Simulation summary

Formula, Symmetry, Case, Functional, Calculated smallest direct gap [eV], experiment
Al4P2AsSb, Amm2, "+1.5% biaxial strain in the (001) plane, other dimensions held", HSE06 hybrid DFT, 1.319, -
HgMgS2, P3m1, -, evGW@r2SCAN, 1.982, -
GaSc3N4, C2/m, -, r2SCAN meta-GGA, 1.696, -
Sc4Ba3O9, R3, on the lattice of Ba3Y4O9, DD-r2SCANH+SOC, 5.875, -
AgHS, Aem2, -1.5% biaxial strain in the (100) plane, evGW0@PBEsol, 3.784, -
orthorhombic tin monoselenide, Pnma, +0.8% uniaxial strain along [100], GW (G₀W₀@r2SCAN), 1.404, unstrained SnSe (Pnma): smallest direct gap = 1.3 eV
NaBiHf2O6, Imm2, -, sX-LDA, 4.276, -
HfCu2BaS4, I222, -2.4% uniaxial strain along [100], GLLB-SC, 3.305, -
CuScOTe, P4/nmm, -, LAK, 1.358, -
MoV2O8, Cmm2, +2% uniaxial strain along [100], r2SCAN meta-GGA, 1.640, -
In2ScYN4, P4mm, "-3% uniaxial strain along [001], other dimensions held", HSE06 hybrid DFT, 1.733, -
YRa2SbO6, Fm-3m, -, r2SCAN meta-GGA, 4.378, -